First-principles data

Formula	Space group	Case	Functional	Result
PdAuBi4	P21/c	(010) surface, 10.2 Å film	PBEsol	E_vac − E_F 3.92 eV
CdTlF₂Br	#99	-	HSE12s	calculated band gap 3.80 eV